## a-SiO$_2$ (4.1 OH/nm²), reaction O-H* + Ru(tmm)(CO)3 → O-Ru(CO)3(tmm·H)* (Ru(tmm)(CO)3 = tricarbonyl(trimethylenemethane)ruthenium) at a full inhibitor layer of 1,2,4-triazole (bound by triazole + OH* → C2H2N3* + H2O; 3.4 per nm²), less one molecule per cell,, supercell area 1.45 nm², p$_{gas}$ = 10 Pa
transition-state theory on ωB97M-V//r2SCAN+rVV10 results
remark: not checked against measurements; one patch of a glass that a learned potential made; the slab has a lower form; with estimated vibrations
activation energy for reaction out of the adsorbed state from the Arrhenius equation at 250 °C: 1.44 eV
log10 of the forward rate constant from the adsorbed state (s⁻¹) at 250 °C: -1.1
log10 of the back-reaction rate constant in s⁻¹ at 250 °C: 1.6
log10 of the site-normalized forward reaction rate in s⁻¹ at 250 °C, treating the reaction as irreversible: -8.9

## a-Ta$_2$O$_5$ (4.7 OH/nm²), reaction C4H9S* + H2O → BuSH + OH* at a full inhibitor layer of butanethiol (bound by BuSH + OH* → C4H9S* + H2O; 3.1 per nm²), supercell area 1.27 nm², p$_{gas}$ = 10 Pa
transition-state theory on HSE06-D3(BJ)//r2SCAN+rVV10 results
remark: r2SCAN+rVV10 missed its lab check on layers' densities and losses; one patch of a glass that a learned potential made; the slab has a lower form
activation energy for reaction out of the adsorbed state from the Arrhenius equation at 250 °C: 0.57 eV
log10 of the forward rate constant from the adsorbed state (s⁻¹) at 250 °C: 7.5
log10 of the back-reaction rate constant in s⁻¹ at 250 °C: 8.5
Arrhenius activation energy for desorption of the gaseous product at 250 °C: 0.72 eV
log10 k$_{des}$ (k$_{des}$ in s⁻¹) for the gaseous product at 250 °C: 11.3
log10 of the reactive sticking probability at 250 °C: -2.5

## bare TiN(100) slab, reaction pyridine → C5H4N* + H* (by C-H scission, on the surface's metal atoms), supercell area 1.16 nm², p$_{gas}$ = 10 Pa
transition-state theory on optB88-vdW//r2SCAN+rVV10 results
remark: r2SCAN+rVV10 missed its lab check on sticking probabilities; its electronic state is in doubt
activation energy for reaction out of the adsorbed state from the Arrhenius equation at 250 °C: 1.06 eV
log10 of the forward rate constant from the adsorbed state (s⁻¹) at 250 °C: 4.0
log10 of the back-reaction rate constant in s⁻¹ at 250 °C: 7.2
log10 of the reactive sticking probability at 250 °C: -4.1

## W (110), bare, reaction C6H13S* + H2O → HexSH + OH* at a full inhibitor layer of hexanethiol (bound by HexSH → C6H13S* + ½ H2; 6.1 per nm²), supercell area 1.48 nm², p$_{gas}$ = 10 Pa
transition-state theory on r2SCAN+rVV10 results
remark: this method missed its lab check on layers' densities and losses; a higher saddle may lie on the way; an unconfirmed saddle; includes a rearrangement of the surface; the reference surface relaxed to a lower form; the saddle may be that of another motion; with estimated vibrations
activation energy for reaction out of the adsorbed state from the Arrhenius equation at 250 °C: 0.99 eV
lg(A/s⁻¹) for the forward reaction of the adsorbed reactant, T = 250 °C: 14.9
log10 of the forward rate constant from the adsorbed state (s⁻¹) at 250 °C: 5.4

## Mo (110), bare, reaction PhCOOH → C7H5O2* + H* (by O-H scission; PhCOOH = benzoic acid), supercell area 1.12 nm², p$_{gas}$ = 10 Pa
transition-state theory on rev-vdW-DF2//r2SCAN+rVV10 results
remark: this method missed its lab check on sticking probabilities
activation energy for reaction out of the adsorbed state from the Arrhenius equation at 250 °C: 0.45 eV
log10 of the forward rate constant from the adsorbed state (s⁻¹) at 250 °C: 8.6
log10 of the back-reaction rate constant in s⁻¹ at 250 °C: -0.6
log10 of the reactive sticking probability at 250 °C: 0.0

## a-Si$_3$N$_4$ with 4.3 NH$_2$/nm² and 4.3 NH/nm², reaction B2H6 → B2H6* (in which its B-H bond parts), supercell area 1.16 nm², p$_{gas}$ = 10 Pa
transition-state theory on optB88-vdW//r2SCAN+rVV10 results
remark: r2SCAN+rVV10 missed its lab check on sticking probabilities; its edge-sharing tetrahedra may be unusually reactive; one patch of a glass that a learned potential made; the slab has a lower form
activation energy for reaction out of the adsorbed state from the Arrhenius equation at 250 °C: 0.10 eV
log10 of the forward rate constant from the adsorbed state (s⁻¹) at 250 °C: 10.6
log10 of the site-normalized forward reaction rate in s⁻¹ at 250 °C, treating the reaction as irreversible: 3.9

## Cu (111), bare, reaction EtI → I* + C2H5* (EtI = iodoethane), supercell area 0.88 nm², p$_{gas}$ = 10 Pa
transition-state theory on r2SCAN+rVV10 results
remark: this method missed its lab check on sticking probabilities
activation energy for reaction out of the adsorbed state from the Arrhenius equation at 250 °C: 0.22 eV
lg(A/s⁻¹) for the forward reaction of the adsorbed reactant, T = 250 °C: 13.7
log10 of the forward rate constant from the adsorbed state (s⁻¹) at 250 °C: 11.6
log10 of the back-reaction rate constant in s⁻¹ at 250 °C: 2.0
log10 of the site-normalized forward reaction rate in s⁻¹ at 250 °C, treating the reaction as irreversible: 4.3

## amorphous Al2O3 with 7.2 OH per nm², reaction O-H* + MoCl5 → O-MoCl4* + HCl at a full inhibitor layer of butylsilane (bound by SiH3(nBu) + H* → SiC4H11* + H2; 2.7 per nm²), less one molecule per cell,, 1.11 nm² cell, gas at 10 Pa
transition-state theory on rev-vdW-DF2//r2SCAN+rVV10 results
remark: not checked against measurements; one patch of a glass that a learned potential made; the slab has a lower form; with estimated vibrations
activation energy for reaction out of the adsorbed state from the Arrhenius equation at 400 °C: 0.98 eV
log10 of the forward rate constant from the adsorbed state (s⁻¹) at 400 °C: 5.9
log10 of the back-reaction rate constant in s⁻¹ at 400 °C: 11.6
log10 of the reactive sticking probability at 400 °C: -4.2

## a-HfO$_2$ (6.7 OH/nm²), reaction C6H6N* + H2 → aniline + H* at a full inhibitor layer of aniline (bound by aniline + OH* → C6H6N* + H2O; 4.2 per nm²), supercell area 1.19 nm², p$_{gas}$ = 10 Pa
transition-state theory on ωB97M-V//r2SCAN+rVV10 results
remark: r2SCAN+rVV10 missed its lab check on layers' densities and losses; a lower path may exist; one patch of a glass that a learned potential made
activation energy for reaction out of the adsorbed state from the Arrhenius equation at 250 °C: 1.10 eV
log10 of the forward rate constant from the adsorbed state (s⁻¹) at 250 °C: 1.1
log10 of the back-reaction rate constant in s⁻¹ at 250 °C: 11.3
log10 of the reactive sticking probability at 250 °C: -13.3

## bare Ru(0001), reaction Hf(MeCp)2Me(OMe) → C14H19HfO* + H* (by C-H scission; Hf(MeCp)2Me(OMe) = methoxo(methyl)bis(methylcyclopentadienyl)hafnium) at a full inhibitor layer of aniline (bound by aniline → C6H6N* + ½ H2; 1.9 per nm²), less one molecule per cell,, 1.57 nm² cell, gas at 10 Pa
transition-state theory on optB88-vdW//r2SCAN+rVV10 results
remark: not checked against measurements; an unconfirmed saddle; other bonds change too; with estimated vibrations
activation energy for reaction out of the adsorbed state from the Arrhenius equation at 250 °C: 0.31 eV
log10 of the forward rate constant from the adsorbed state (s⁻¹) at 250 °C: 10.2
log10 of the back-reaction rate constant in s⁻¹ at 250 °C: 4.7
log10 of the reactive sticking probability at 250 °C: 0.0

## Si0.5Ge0.5(100), with OH on each dimer's Si and H on its Ge, on alternate sides of the row, reaction aniline → NHPh* + H* (by N-H scission, opening one of the surface's Si-Ge bonds), supercell area 1.22 nm², p$_{gas}$ = 10 Pa
transition-state theory on rev-vdW-DF2//r2SCAN+rVV10 results
remark: this method missed its lab check on sticking probabilities; a higher saddle may lie on the way; one random arrangement of the alloy
activation energy for reaction out of the adsorbed state from the Arrhenius equation at 250 °C: 0.92 eV
log10 of the forward rate constant from the adsorbed state (s⁻¹) at 250 °C: 3.2
log10 of the back-reaction rate constant in s⁻¹ at 250 °C: 2.7
log10 of the site-normalized forward reaction rate in s⁻¹ at 250 °C, treating the reaction as irreversible: -4.1

## hydroxylated m-ZrO$_2$($\bar{1}$11) with 4.5 bridging OH/nm², reaction O-H* + HfCpCl3 → O-HfCl3* + CpH (HfCpCl3 = trichloro(cyclopentadienyl)hafnium), supercell area 1.33 nm², p$_{gas}$ = 10 Pa
transition-state theory on HSE06-D3(BJ)//r2SCAN+rVV10 results
remark: r2SCAN+rVV10 missed its lab check on sticking probabilities; a higher saddle may lie on the way; includes a rearrangement of the surface
activation energy for reaction out of the adsorbed state from the Arrhenius equation at 250 °C: 0.99 eV
log10 of the forward rate constant from the adsorbed state (s⁻¹) at 250 °C: 4.0

## bare Co(0001), reaction HfCl4 → HfCl3* + Cl* at a full inhibitor layer of aniline (bound by aniline → C6H6N* + ½ H2; 2.0 per nm²), less one molecule per cell,, 1.47 nm² cell, gas at 10 Pa
transition-state theory on rev-vdW-DF2//r2SCAN+rVV10 results
remark: not checked against measurements; an unconfirmed saddle; with estimated vibrations
activation energy for reaction out of the adsorbed state from the Arrhenius equation at 250 °C: 0.14 eV
log10 of the forward rate constant from the adsorbed state (s⁻¹) at 250 °C: 11.8
log10 of the back-reaction rate constant in s⁻¹ at 250 °C: 11.8
log10 of the site-normalized forward reaction rate in s⁻¹ at 250 °C, treating the reaction as irreversible: 4.1

## a-InGaZnO$_4$ (6.9 OH/nm²), reaction [C6H6N]* + MoO2Cl2 → Cl* + [C6H6N]MoO2Cl at a full inhibitor layer of aniline (bound by aniline + OH* → C6H6N* + H2O; 4.3 per nm²), less one molecule per cell,, supercell area 1.16 nm², p$_{gas}$ = 10 Pa
transition-state theory on HSE06-D3(BJ)//r2SCAN+rVV10 results
remark: not checked against measurements; an unconfirmed saddle; one patch of a glass that a learned potential made; the slab has a lower form; with estimated vibrations
activation energy for reaction out of the adsorbed state from the Arrhenius equation at 400 °C: 0.92 eV
log10 of the forward rate constant from the adsorbed state (s⁻¹) at 400 °C: 6.4
log10 of the reactive sticking probability at 400 °C: -5.3